Relaxed structures from a DFT study of interstitial Cu at the P core of the Lomer edge dislocation in GaP (F-43m)

They can include metastable forms and reference structures, such as a clean host or a free molecule. Learned potentials proposed many of the starting structures, and made any amorphous part.

The defect in the dipole's cell (CuGa280P280, charge +1), relaxed in r2SCAN:
561
Lattice="19.1433 -19.3605 -1.9294 19.1434 19.3605 1.9258 0 0 15.4207" pbc="T T T"
Ga 19.169 -17.303 -0.002
P 17.365 -15.87 -0.002
P 21.184 -15.921 -0.002
Ga 19.656 -11.777 -0.001
Ga 23.496 -11.81 -0.002
Ga 15.906 -11.674 -0.001
Ga 12.144 -11.507 -0.002
P 25.496 -10.462 0.001
P 21.594 -10.392 0
P 10.207 -10.254 -0.001
P 14.077 -10.261 -0.001
P 17.82 -10.342 0.002
Ga 8.293 -6.414 -0.001
Ga 12.114 -6.414 0
Ga 15.863 -6.31 0.004
Ga 19.586 -6.226 0.005
Ga 23.466 -6.216 0.005
Ga 27.389 -6.13 -0.001
Ga 31.329 -6.129 -0.002
P 10.205 -5.158 -0.001
P 6.459 -5.023 -0.001
P 13.951 -5.022 0.001
P 17.655 -4.842 0.008
P 21.471 -4.844 0.018
P 25.361 -4.772 0
P 33.349 -4.772 -0.003
P 29.355 -4.658 -0.002
Ga 8.992 -1.188 -0.001
Ga 11.413 -1.189 0
Ga 5.321 -0.792 0
Ga 15.071 -0.78 0.008
Ga 1.469 -0.716 0
Ga 18.932 -0.669 0.049
Ga 22.835 -0.665 0.005
Ga 35.872 -0.671 -0.003
Ga 26.786 -0.574 -0.001
Ga 31.922 -0.576 -0.003
P 18.787 -18.648 1.926
Ga 21.397 -14.556 1.926
Ga 17.583 -14.51 1.926
P 23.406 -13.203 1.926
P 19.543 -13.142 1.926
P 15.836 -12.997 1.927
Ga 10.205 -8.964 1.927
Ga 14.064 -8.969 1.927
Ga 17.82 -9 1.927
Ga 21.6 -9.001 1.926
Ga 25.492 -9.03 1.927
P 8.272 -7.703 1.927
P 12.14 -7.704 1.927
P 15.946 -7.627 1.928
P 19.688 -7.593 1.929
P 23.534 -7.618 1.929
P 27.421 -7.565 1.926
Ga 10.204 -3.88 1.927
Ga 6.574 -3.716 1.927
Ga 13.83 -3.713 1.929
Ga 17.453 -3.477 1.932
Ga 21.289 -3.446 1.934
Ga 25.23 -3.372 1.927
Ga 33.482 -3.374 1.925
Ga 29.358 -3.225 1.925
P 8.449 -2.427 1.926
P 11.959 -2.425 1.928
P 4.916 -2.128 1.927
P 15.489 -2.124 1.927
P 19.279 -2.067 1.931
P 23.146 -2.031 1.927
P 35.558 -2.034 1.924
P 27.155 -1.927 1.925
P 31.551 -1.929 1.925
Ga 7.856 1.83 1.927
Ga 12.547 1.838 1.929
Ga 3.885 2.011 1.928
Ga 16.522 2.026 1.932
Ga 20.387 2.07 1.93
Ga 24.175 2.122 1.927
Ga 34.527 2.117 1.924
Ga 27.702 2.576 1.925
Ga 31.001 2.574 1.925
P 10.208 2.985 1.927
P 5.989 3.33 1.927
P 14.42 3.334 1.927
P 18.372 3.444 1.927
P 22.194 3.495 1.926
P 25.759 3.772 1.925
P 32.944 3.77 1.924
P 29.352 4.121 1.925
Ga 8.275 7.411 1.928
Ga 12.15 7.416 1.927
Ga 16.067 7.557 1.927
Ga 19.903 7.592 1.926
Ga 23.65 7.693 1.925
Ga 27.412 7.855 1.925
P 10.21 8.88 1.927
P 14.068 8.904 1.927
P 17.966 8.973 1.926
P 21.739 9.025 1.925
P 25.481 9.101 1.925
Ga 19.966 13.139 1.926
Ga 23.686 13.051 1.925
Ga 16.111 13.151 1.926
P 18.09 14.533 1.926
P 21.9 14.52 1.926
Ga 19.169 -17.303 3.853
P 17.365 -15.87 3.853
P 21.184 -15.921 3.853
Ga 19.656 -11.775 3.853
Ga 23.494 -11.808 3.853
Ga 15.906 -11.672 3.854
Ga 12.144 -11.507 3.854
P 25.494 -10.46 3.853
P 21.593 -10.39 3.853
P 10.207 -10.254 3.854
P 14.077 -10.261 3.854
P 17.819 -10.339 3.853
Ga 8.293 -6.414 3.854
Ga 12.115 -6.414 3.854
Ga 15.866 -6.31 3.854
Ga 19.589 -6.22 3.853
Ga 23.455 -6.209 3.853
Ga 27.385 -6.128 3.852
Ga 31.327 -6.128 3.852
P 10.205 -5.159 3.854
P 6.458 -5.023 3.854
P 13.952 -5.023 3.854
P 17.653 -4.84 3.853
P 21.468 -4.829 3.853
P 25.358 -4.771 3.853
P 33.348 -4.772 3.852
P 29.354 -4.657 3.852
Ga 8.991 -1.189 3.854
Ga 11.412 -1.186 3.854
Ga 5.322 -0.792 3.855
Ga 15.079 -0.783 3.853
Ga 1.468 -0.716 3.855
Ga 18.937 -0.701 3.853
Ga 22.83 -0.663 3.853
Ga 35.872 -0.671 3.852
Ga 26.784 -0.574 3.853
Ga 31.921 -0.576 3.852
P 7.423 0.515 3.854
P 12.983 0.519 3.854
P 3.518 0.666 3.855
P 16.887 0.671 3.853
P 20.767 0.716 3.853
P 24.657 0.787 3.853
P 34.045 0.784 3.852
P 28.231 1.295 3.852
P 30.472 1.293 3.852
Ga 10.209 4.451 3.854
Ga 6.152 4.712 3.855
Ga 14.263 4.719 3.854
Ga 18.161 4.814 3.854
Ga 21.975 4.857 3.853
Ga 25.66 5.095 3.853
Ga 33.041 5.091 3.852
Ga 29.351 5.368 3.852
P 8.249 5.967 3.855
P 12.168 5.971 3.854
P 16.152 6.16 3.854
P 20.016 6.223 3.854
P 23.723 6.367 3.853
P 27.419 6.572 3.852
P 31.284 6.572 3.852
Ga 10.213 10.325 3.855
Ga 14.077 10.335 3.854
Ga 17.962 10.363 3.854
Ga 21.735 10.365 3.853
Ga 25.489 10.394 3.853
P 16.029 11.747 3.854
P 23.611 11.736 3.853
P 12.143 11.796 3.854
P 19.869 11.77 3.853
Ga 18.274 15.907 3.854
Ga 22.092 15.877 3.853
P 20.273 17.295 3.853
P 18.787 -18.648 5.781
Ga 21.397 -14.556 5.78
Ga 17.583 -14.51 5.78
P 23.406 -13.203 5.779
P 19.543 -13.142 5.78
P 15.836 -12.997 5.78
Ga 10.205 -8.964 5.782
Ga 14.064 -8.968 5.78
Ga 17.82 -9 5.779
Ga 21.6 -9.001 5.779
Ga 25.492 -9.029 5.779
P 8.272 -7.703 5.782
P 12.14 -7.704 5.781
P 15.946 -7.627 5.779
P 19.688 -7.593 5.777
P 23.534 -7.617 5.777
P 27.421 -7.565 5.779
Ga 10.204 -3.879 5.781
Ga 6.574 -3.716 5.782
Ga 13.83 -3.713 5.779
Ga 17.452 -3.477 5.773
Ga 21.289 -3.446 5.772
Ga 25.23 -3.371 5.778
Ga 33.482 -3.374 5.78
Ga 29.358 -3.225 5.779
P 8.448 -2.428 5.781
P 11.959 -2.425 5.781
P 4.916 -2.129 5.782
P 15.488 -2.123 5.779
P 19.279 -2.067 5.775
P 23.146 -2.031 5.779
P 35.558 -2.033 5.779
P 27.155 -1.927 5.78
P 31.551 -1.929 5.78
Ga 7.856 1.83 5.782
Ga 12.547 1.838 5.779
Ga 3.885 2.011 5.782
Ga 16.522 2.026 5.774
Ga 20.387 2.07 5.777
Ga 24.175 2.122 5.78
Ga 34.527 2.117 5.779
Ga 27.702 2.576 5.779
Ga 31.001 2.574 5.78
P 10.208 2.985 5.781
P 5.989 3.33 5.782
P 14.42 3.334 5.781
P 18.371 3.444 5.781
P 22.194 3.495 5.781
P 25.759 3.772 5.78
P 32.944 3.77 5.78
P 29.352 4.121 5.78
Ga 8.273 7.413 5.782
Ga 12.149 7.417 5.781
Ga 16.067 7.558 5.781
Ga 19.903 7.592 5.781
Ga 23.65 7.693 5.78
Ga 27.412 7.855 5.78
P 10.209 8.881 5.782
P 14.068 8.904 5.782
P 17.966 8.973 5.781
P 21.738 9.025 5.78
P 25.481 9.101 5.78
Ga 19.966 13.139 5.781
Ga 23.686 13.051 5.78
Ga 16.111 13.151 5.782
P 18.09 14.533 5.781
P 21.9 14.52 5.781
Ga 19.169 -17.304 7.708
P 17.365 -15.87 7.708
P 21.184 -15.921 7.708
Ga 19.656 -11.777 7.707
Ga 23.496 -11.81 7.707
Ga 15.905 -11.674 7.708
Ga 12.144 -11.507 7.709
P 25.496 -10.463 7.704
P 21.594 -10.392 7.705
P 10.207 -10.254 7.709
P 14.077 -10.261 7.708
P 17.82 -10.342 7.705
Ga 8.293 -6.414 7.709
Ga 12.114 -6.414 7.708
Ga 15.863 -6.31 7.703
Ga 19.586 -6.226 7.701
Ga 23.466 -6.216 7.701
Ga 27.389 -6.13 7.706
Ga 31.329 -6.129 7.707
P 10.205 -5.158 7.709
P 6.458 -5.023 7.709
P 13.951 -5.022 7.706
P 17.654 -4.842 7.698
P 21.47 -4.844 7.688
P 25.361 -4.772 7.705
P 33.349 -4.772 7.707
P 29.355 -4.658 7.707
Ga 8.99 -1.189 7.708
Ga 11.411 -1.187 7.708
Ga 5.321 -0.792 7.71
Ga 15.071 -0.78 7.699
Ga 1.468 -0.716 7.71
Ga 18.931 -0.67 7.658
Ga 22.834 -0.664 7.701
Ga 35.872 -0.671 7.707
Ga 26.786 -0.574 7.706
Ga 31.922 -0.576 7.707
P 7.423 0.516 7.709
P 12.979 0.521 7.707
P 3.518 0.666 7.71
P 16.878 0.676 7.706
P 20.773 0.721 7.71
P 24.658 0.788 7.708
P 34.045 0.784 7.707
P 28.232 1.296 7.707
P 30.472 1.293 7.707
Ga 10.209 4.451 7.708
Ga 6.152 4.712 7.709
Ga 14.262 4.72 7.707
Ga 18.161 4.815 7.707
Ga 21.975 4.858 7.708
Ga 25.659 5.095 7.708
Ga 33.041 5.091 7.707
Ga 29.351 5.367 7.708
P 8.249 5.967 7.708
P 12.167 5.971 7.708
P 16.152 6.16 7.709
P 20.016 6.223 7.708
P 23.723 6.367 7.708
P 27.418 6.572 7.708
P 31.284 6.572 7.707
Ga 10.213 10.324 7.709
Ga 14.077 10.335 7.709
Ga 17.962 10.363 7.709
Ga 21.735 10.365 7.708
Ga 25.489 10.394 7.708
P 16.029 11.747 7.709
P 23.611 11.736 7.708
P 12.143 11.795 7.709
P 19.869 11.77 7.708
Ga 18.274 15.907 7.709
Ga 22.092 15.877 7.708
P 20.273 17.295 7.708
P 18.787 -18.648 9.636
Ga 21.397 -14.556 9.636
Ga 17.582 -14.511 9.636
P 23.407 -13.204 9.635
P 19.543 -13.142 9.635
P 15.836 -12.997 9.636
Ga 10.206 -8.963 9.637
Ga 14.063 -8.971 9.635
Ga 17.82 -9.011 9.634
Ga 21.603 -9.011 9.634
Ga 25.501 -9.038 9.632
P 8.273 -7.703 9.637
P 12.142 -7.702 9.636
P 15.95 -7.629 9.628
P 19.689 -7.602 9.621
P 23.539 -7.627 9.624
P 27.425 -7.567 9.634
Ga 10.202 -3.88 9.636
Ga 6.574 -3.716 9.637
Ga 13.826 -3.715 9.631
Ga 17.42 -3.465 9.595
Ga 21.347 -3.468 9.589
Ga 25.242 -3.375 9.63
Ga 33.483 -3.374 9.635
Ga 29.363 -3.227 9.634
P 8.448 -2.427 9.636
P 11.957 -2.425 9.637
P 4.916 -2.129 9.637
P 15.471 -2.111 9.634
P 19.278 -2.043 9.623
P 23.161 -2.023 9.636
P 35.558 -2.034 9.634
P 27.16 -1.926 9.635
P 31.553 -1.929 9.635
Ga 7.856 1.83 9.637
Ga 12.546 1.839 9.634
Ga 3.885 2.011 9.638
Ga 16.518 2.033 9.63
Ga 20.386 2.073 9.634
Ga 24.175 2.122 9.635
Ga 34.527 2.117 9.634
Ga 27.702 2.576 9.635
Ga 31.001 2.574 9.635
P 10.207 2.986 9.636
P 5.989 3.33 9.637
P 14.418 3.336 9.635
P 18.371 3.446 9.636
P 22.194 3.496 9.636
P 25.758 3.772 9.636
P 32.944 3.77 9.635
P 29.352 4.121 9.635
Ga 8.275 7.41 9.636
Ga 12.15 7.416 9.636
Ga 16.067 7.557 9.636
Ga 19.903 7.592 9.636
Ga 23.65 7.693 9.635
Ga 27.412 7.855 9.635
P 10.21 8.88 9.636
P 14.068 8.903 9.636
P 17.966 8.972 9.636
P 21.739 9.025 9.636
P 25.481 9.101 9.636
Ga 19.966 13.139 9.636
Ga 23.686 13.051 9.635
Ga 16.111 13.151 9.637
P 18.09 14.533 9.636
P 21.9 14.52 9.636
Ga 19.169 -17.304 11.564
P 17.365 -15.87 11.563
P 21.184 -15.921 11.563
Ga 19.656 -11.779 11.563
Ga 23.498 -11.811 11.563
Ga 15.906 -11.675 11.564
Ga 12.145 -11.507 11.564
P 25.497 -10.462 11.563
P 21.594 -10.393 11.563
P 10.208 -10.254 11.564
P 14.078 -10.261 11.564
P 17.821 -10.342 11.564
Ga 8.294 -6.414 11.565
Ga 12.116 -6.414 11.564
Ga 15.835 -6.346 11.564
Ga 19.6 -6.28 11.563
Ga 23.53 -6.258 11.563
Ga 27.401 -6.134 11.563
Ga 31.332 -6.13 11.563
P 10.207 -5.157 11.564
P 6.46 -5.023 11.565
P 13.955 -5.017 11.564
P 21.505 -4.869 11.563
P 17.633 -4.834 11.564
P 25.376 -4.768 11.563
P 33.351 -4.772 11.563
P 29.361 -4.658 11.563
Cu 19.585 -3.434 11.568
Ga 8.99 -1.189 11.564
Ga 11.41 -1.189 11.565
Ga 5.321 -0.792 11.565
Ga 15.063 -0.775 11.564
Ga 1.468 -0.716 11.565
Ga 22.829 -0.663 11.563
Ga 35.871 -0.671 11.562
Ga 18.913 -0.642 11.564
Ga 26.786 -0.575 11.563
Ga 31.921 -0.576 11.562
P 7.422 0.516 11.565
P 12.974 0.522 11.564
P 3.518 0.666 11.565
P 16.863 0.687 11.563
P 20.773 0.723 11.563
P 24.655 0.786 11.563
P 34.045 0.784 11.562
P 28.231 1.295 11.563
P 30.471 1.293 11.563
Ga 10.21 4.451 11.564
Ga 6.153 4.712 11.565
Ga 14.262 4.719 11.564
Ga 18.161 4.815 11.564
Ga 21.975 4.858 11.564
Ga 25.66 5.095 11.563
Ga 33.042 5.091 11.562
Ga 29.351 5.368 11.563
P 8.25 5.967 11.564
P 12.168 5.971 11.564
P 16.152 6.16 11.564
P 20.016 6.223 11.564
P 23.723 6.368 11.563
P 27.419 6.572 11.563
P 31.285 6.572 11.562
Ga 10.216 10.322 11.564
Ga 14.079 10.334 11.564
Ga 17.962 10.362 11.564
Ga 21.735 10.365 11.563
Ga 25.49 10.394 11.563
P 16.03 11.747 11.564
P 23.612 11.736 11.563
P 12.145 11.795 11.564
P 19.869 11.77 11.564
Ga 18.274 15.907 11.564
Ga 22.092 15.876 11.564
P 20.273 17.295 11.563
P 18.787 -18.648 13.491
Ga 21.397 -14.556 13.491
Ga 17.582 -14.511 13.491
P 23.407 -13.204 13.491
P 19.543 -13.142 13.492
P 15.836 -12.997 13.492
Ga 10.206 -8.963 13.492
Ga 14.063 -8.971 13.492
Ga 17.82 -9.011 13.494
Ga 21.603 -9.011 13.491
Ga 25.5 -9.038 13.494
P 8.273 -7.703 13.492
P 12.142 -7.702 13.492
P 15.95 -7.63 13.5
P 19.689 -7.602 13.506
P 23.539 -7.626 13.501
P 27.424 -7.567 13.492
Ga 10.202 -3.88 13.493
Ga 6.574 -3.715 13.492
Ga 13.826 -3.716 13.497
Ga 17.421 -3.463 13.533
Ga 21.349 -3.469 13.538
Ga 25.243 -3.375 13.496
Ga 33.483 -3.374 13.49
Ga 29.363 -3.226 13.491
P 8.448 -2.426 13.492
P 11.958 -2.426 13.492
P 4.916 -2.128 13.493
P 15.471 -2.111 13.493
P 19.279 -2.042 13.505
P 23.162 -2.023 13.491
P 35.558 -2.033 13.49
P 27.16 -1.926 13.491
P 31.553 -1.929 13.49
Ga 7.856 1.83 13.493
Ga 12.546 1.839 13.494
Ga 3.885 2.011 13.493
Ga 16.518 2.033 13.497
Ga 20.386 2.073 13.493
Ga 24.175 2.122 13.492
Ga 34.527 2.117 13.489
Ga 27.702 2.576 13.491
Ga 31.001 2.574 13.49
P 10.207 2.985 13.493
P 5.989 3.33 13.492
P 14.418 3.336 13.494
P 18.371 3.446 13.492
P 22.194 3.496 13.492
P 25.758 3.772 13.49
P 32.944 3.77 13.49
P 29.352 4.121 13.49
Ga 8.275 7.41 13.492
Ga 12.15 7.416 13.492
Ga 16.067 7.557 13.492
Ga 19.903 7.592 13.492
Ga 23.65 7.693 13.491
Ga 27.412 7.855 13.491
P 10.211 8.88 13.492
P 14.068 8.903 13.492
P 17.966 8.972 13.492
P 21.739 9.025 13.491
P 25.482 9.101 13.491
Ga 19.967 13.139 13.491
Ga 23.687 13.051 13.491
Ga 16.113 13.151 13.492
P 18.091 14.533 13.492
P 21.901 14.52 13.491
P 7.423 0.516 15.42
P 12.979 0.521 15.421
P 3.518 0.666 15.421
P 16.879 0.676 15.421
P 20.774 0.721 15.417
P 24.658 0.788 15.419
P 34.045 0.784 15.417
P 28.232 1.295 15.418
P 30.472 1.293 15.418
Ga 10.21 4.451 15.421
Ga 6.153 4.712 15.42
Ga 14.262 4.72 15.422
Ga 18.161 4.815 15.421
Ga 21.975 4.858 15.42
Ga 25.659 5.094 15.418
Ga 33.041 5.091 15.417
Ga 29.351 5.367 15.418
P 8.25 5.967 15.42
P 12.167 5.971 15.42
P 16.152 6.16 15.42
P 20.016 6.223 15.419
P 23.723 6.367 15.418
P 27.419 6.572 15.418
P 31.284 6.572 15.417
Ga 10.216 10.323 15.42
Ga 14.079 10.334 15.42
Ga 17.962 10.363 15.42
Ga 21.736 10.365 15.419
Ga 25.49 10.394 15.418
P 16.03 11.747 15.42
P 23.612 11.736 15.418
P 12.145 11.795 15.42
P 19.869 11.77 15.419
Ga 18.274 15.907 15.419
Ga 22.092 15.877 15.419
P 20.273 17.296 15.419
